DFT results

Formula, System, Functional, Remark, W–O distance for the scissile bond (attacked to departing atom) [Å], W–Cl_mol distance at the attacked W [Å], Cl(molecule)–H(transferred) distance [Å], O(leaving)–H(transferred) distance [Å]
amorphous WO3, "reaction W-O + HCl → W-Cl + H-O of one molecule with one W-O bond, at one 1.7 Å bond picked for a low transition state, with the attacked W bonded to 5 O, and the leaving O to 1 W, at the transition state", r²SCAN+rVV10, "a learned potential made the glass; other bonds change too; its cells are open ones, with large voids; the attacked bond doesn't fully break", 1.75, 3.76, 1.41, 1.39